First-principles data

formula; space group; system; functional; remark; formation energy [eV/atom]; observed
GeGa2S4; I-4m2; -; DFT-r2SCAN; -; -0.38; -
SrAuAs; P63/mmc; -; DFT-PBEsol; -; -0.93; -
CdZnSSe; P2/m; -; DFT-HSE06; doubtful: it includes the strain energy of another functional's geometry; -0.56; -
Ta2SnS2Se4; P3m1; -; HSE06+D3(BJ); doubtful: it includes the strain energy of another functional's geometry; -0.67; -
PtZnPb2O6; R3; R3 order with 40% unlike pairs; mBEEF; doubtful: it includes the strain energy of another functional's geometry; -1.04; -
Na4Tl4As3P; P1; -; DFT-r2SCAN; -; -0.25; -
PbMg4S3Se2; I4mm; -; r2SCAN-L; doubtful: it includes the strain energy of another functional's geometry; -1.28; -
Sn4S2Se5Te; P3m1; -; r2SCAN+D3(BJ); -; -0.41; -
Ni2Cu2InBi; P-6m2; -; RPA@r2SCAN; -; 0.05; -
SrWF6; C2/m; -; DFT-PBEsol; -; -2.82; -
NbS2; P63/mmc; -; r2SCAN+D3(BJ); -; -1.26; NbS2 (phase not stated): formation enthalpy = -356 kJ/mol, or -1.23 eV/atom (298.15 K)
Zn2SnAs3; Cc; -; DFT-r2SCAN; -; -0.19; -
Cu9Cd2Ge; P4/mmm; -; DFT-PBEsol; -; 0.03; -
Rh8Cu; I4/mmm; -; DFT-PBEsol; -; 0.06; -
cubic Laves phase TaCo2; -; -; DFT-r2SCAN; -; -0.12; -
Hf4Te5S3; Cm; -; rVV10; -; -1.09; -
Fe3CoPtNi; P4mm; -; DFT-PBEsol; -; 0.01; -
SnH3Br; Pmn21; -; TM; doubtful: it includes the strain energy of another functional's geometry; -0.10; -
Zr2NbB6; R-3m; -; PET-OMat-S (machine-learned potential); -; -0.91; -
Zr4PtSi4; C2/m; -; DFT-r2SCAN; -; -1.06; -
CaBi2SnO6; R3; -; SCAN; doubtful: it includes the strain energy of another functional's geometry; -1.83; -
Sr4GeS5; I4/m; -; MS-PBEl; doubtful: it includes the strain energy of another functional's geometry; -1.75; -
Rb3K2LiBi2; R-3m; -; WC; doubtful: it includes the strain energy of another functional's geometry; -0.48; -
Ga4BNAs4; Imm2; -; PET-OMAD-S (machine-learned potential); -; 0.03; -